Calculations on a Zn atom (bonded to 4 O at 1.91 to 2.09 Å) in underdense amorphous InGaZnO4 of density 5.53 g/cm³ (pristine structure from quench run 2) with LAK on r2SCAN geometries (remark: such values missed their lab check; a learned potential made the glass) yield a ⁶⁷Zn quadrupolar coupling constant C_Q of 24.2 MHz.